bare (110) face of tungsten, tetrakis(dimethylamido)hafnium adsorbed on a full inhibitor layer of hexanethiol (bound by HexSH → C6H13S* + ½ H2; 6.1 per nm²), less one molecule per cell,, 1.48 nm² slab cell, gas phase at 10 Pa / transition-state theory on rev-vdW-DF2//r2SCAN+rVV10 (remark: not checked against measurements; the reference layer relaxed to a lower form; with estimated vibrations) / log10 of the equilibrium fractional coverage of the molecular (non-dissociated) precursor state at 250 °C, ignoring its reactions -9.6
bare Cu(111), H2 adsorbed on a full inhibitor layer of butylphosphonic acid (bound by BuPO3H2 → PC4H10O3* + ½ H2; 5.4 per nm²), 1.48 nm² cell, gas at 10 Pa / transition-state theory on rev-vdW-DF2//r2SCAN+rVV10 (remark: r2SCAN+rVV10 missed its lab check on layers' densities and losses; includes a rearrangement of the surface) / log10 of the equilibrium fractional coverage of the molecular (non-dissociated) precursor state at 250 °C, ignoring its reactions -6.6
methylated amorphous SiO2 (a model of SiOCH), with 2.8 Si-CH3 and 1.4 OH per nm², (dimethylamino)dimethyl(octyl)silane adsorbed, 2.90 nm² cell, gas at 10 Pa / transition-state theory on HSE06-D3(BJ)//r2SCAN+rVV10 (remark: not checked against measurements; one patch of a glass that a learned potential made; the slab may have a lower form) / log10 of the equilibrium fractional coverage of the molecular (non-dissociated) precursor state at 250 °C, ignoring its reactions -6.0
bare Mo(110), dicarbonyl(methylcyclopentadienyl)(nitrosyl)molybdenum adsorbed on a full inhibitor layer of acetic acid (bound by AcOH → C2H3O* + O* + ½ H2; 3.9 per nm²), less one molecule per cell,, 1.54 nm² cell, gas at 10 Pa / transition-state theory on r2SCAN+rVV10 (remark: not checked against measurements; with estimated vibrations) / log10 of the equilibrium fractional coverage of the molecular (non-dissociated) precursor state at 250 °C, ignoring its reactions 0.0